DFT results

Within PBEsol, orthorhombic LiTiWO₅ (Amm2, orthorhombic) (+0.75% uniaxial strain along [001]) is found to have a d_max from O to its first coordination shell of 2.124 angstrom and a strain averaged over the two transverse directions of -0.198 %.

LiInHf2O6 (Pmm2) was studied in PBEsol, where its d_max from O to its first coordination shell equals 2.302 angstrom.

monoclinic ZnP₂O₆ (Cc, monoclinic) (+1% biaxial strain in the (001) plane) was studied in PBEsol, where its d_max from O to its first coordination shell equals 1.614 angstrom and its (001) out-of-plane strain equals -0.562 %.

Within PBE, ZrTi3O8 (P2/m) (-3% biaxial strain in the (100) plane) is found to have a d_max from O to its first coordination shell of 2.130 angstrom and a (100) out-of-plane strain of 3.654 %.

orthorhombic Sn₇ZnO₈ (Pmm2, orthorhombic) was studied in r²SCAN+D3(BJ), where its d_max from O to its first coordination shell equals 2.244 angstrom.

Within PBE, alpha-CdSO₄ (-1.5% uniaxial strain along [001]) is found to have a d_max from O to its first coordination shell of 1.505 angstrom and a strain averaged over the two transverse directions of 0.321 %.

Within PBEsol, orthorhombic WTiO₄ (Pnc2, orthorhombic) (-0.8% uniaxial strain along [100]) is found to have a d_max from O to its first coordination shell of 2.074 angstrom and a strain averaged over the two transverse directions of 0.236 %.

Within PBEsol, monoclinic NaAuH₂O₂ (Pm, monoclinic) (at 4 GPa) is found to have a d_max from O to its first coordination shell of 0.994 angstrom and a (V − V0)/V0 of -7.377 %.

Within r2SCAN, O'3-NaNiO2 (C2/m) (-3.6% biaxial strain in the (001) plane) is found to have a d_max from O to its first coordination shell of 1.878 angstrom and a (001) out-of-plane strain of 2.420 %.

Within PBEsol, orthorhombic CaCdS₂O₈ (Amm2, orthorhombic) is found to have a d_max from O to its first coordination shell of 1.493 angstrom.

Within r2SCAN, Zr3TiO8 (Amm2) (at 4 GPa) is found to have a d_max from O to its first coordination shell of 2.079 angstrom and a (V − V0)/V0 of -2.152 %.

orthorhombic Al₂SiO₅ (Pnnm, orthorhombic) was studied in PBEsol, where its d_max from O to its first coordination shell equals 1.837 angstrom.

monoclinic Cu₂InAlO₄ (P2/m, monoclinic) (-1.6% biaxial strain in the (001) plane) was studied in PBE, where its d_max from O to its first coordination shell equals 2.188 angstrom and its (001) out-of-plane strain equals 0.757 %.

Within PBE, SiO2 (Imma) (+1.6% biaxial strain in the (100) plane) is found to have a d_max from O to its first coordination shell of 1.634 angstrom.

orthorhombic Ta₂O₅ (Cmmm, orthorhombic) (+1.5% uniaxial strain along [100]) was studied in PBEsol, where its d_max from O to its first coordination shell equals 2.180 angstrom and its strain averaged over the two transverse directions equals -0.421 %.

monoclinic ZnCdSn₄O₆ (Cm, monoclinic) (-0.75% biaxial strain in the (010) plane) was studied in PBE, where its d_max from O to its first coordination shell equals 2.333 angstrom and its (010) out-of-plane strain equals 0.144 %.